Computed values

Within rev-vdW-DF2, the decomposition of adsorbed PF2 to adsorbed PF and adsorbed F on the silicon-terminated (10-11) face of hexagonal MoSi2 (remark: the surface itself rearranges) is found to have a TS P···F distance (bond cleavage) of 1.91 Å, an absolute value of the transition-state imaginary frequency, frozen slab of 241 1/cm, a net atomic Bader charges summed over the adsorbate in the transition state of -0.92 e and an E_ZPE(TS) − E_ZPE(IS) of -0.04 eV.

PFO(ads) → PO(ads) + F(ads) on the Ir(111) surface was studied in rev-vdW-DF2, where its TS P···F distance (bond cleavage) equals 2.31 Å, its absolute value of the transition-state imaginary frequency, frozen slab equals 192 1/cm, its net atomic Bader charges summed over the adsorbate in the transition state equals -0.33 e and its E_ZPE(TS) − E_ZPE(IS) equals -0.04 eV.

the PF2* → PF* + F* step on the Si-terminated RhSi(011) slab (MnP prototype, axes b < a < c) was studied in rev-vdW-DF2, where its TS P···F distance (bond cleavage) equals 1.81 Å, its absolute value of the transition-state imaginary frequency, frozen slab equals 156 1/cm, its net atomic Bader charges summed over the adsorbate in the transition state equals -0.24 e and its E_ZPE(TS) − E_ZPE(IS) equals -0.04 eV.